compound	symmetry	case	method	remark	result
GaSb3STe5	R3m	at p = 1 GPa	HSE06	-	theoretical band gap 0.00 eV
wurtzite beryllium selenide	-	+1.5% shear deformation between [1-100] and [11-20]	PET-OMat-S (machine-learned potential)	-	strain energy Es 0.661 meV/atom; tangential stress 0.819 GPa
Ag3In	Pmm2	-	PBEsol	doubtful: the cells may differ in a second way, such as a distortion that only some of them made, so their differences needn't come from the stated change	⟨vF⟩ 10.39 10⁵ m/s; ħω_p (directional average) 7.899 eV; (ρλ)_avg over directions 10.13 10⁻¹⁶ Ω m²
CuInPd	P21/m	-	PBEsol	-	intrinsic resistivity at 300 K 6.2 μΩ-cm
ordered Ga1.5Al0.5NAs	Pmm2	-	r²SCAN	-	mass density 5.293 g/cm3; mean nearest-neighbor separation 2.117 Å; cell parameter a 3.566 Å; cell parameter along the b axis 3.612 Å; c 10.08 Å; average nearest-neighbor distance at the 4-coordinate N site 2.047 Å
Ga5NAs4	I-4m2	-	GFN1-xTB (tight binding)	-	wavenumber of the lowest-lying optical phonon at the Brillouin zone centre (negative if imaginary) 48.79 cm-1
Au2Ni3Sn2	R-3m	-	MACE-MPA-0 (machine-learned potential)	without LO-TO splitting	top zone-centre optical mode 208 cm-1
LaBiO4	C2/c	-	evGW@r²SCAN	-	theoretical band gap 3.27 eV
ZrAu4	I4/m	-	r²SCAN	-	electronic density of states near the Fermi level (within about 0.4 eV) 0.403 states/eV per atom; highest phonon frequency at q = 0 for the cell used in the calculation 181.4 cm-1
AgZnGa6	P4/mmm	on the lattice of MgZnGa6	r²SCAN	-	electronic density of states near the Fermi level (within about 0.2 eV) 0.349 states/eV per atom
Ba4SbTe2Cl	I4/mmm	-	HSE06	doubtful	me* 0.38 m0
Si2Se3	R-3m	-	r²SCAN+rVV10	-	formation enthalpy -0.22 eV/atom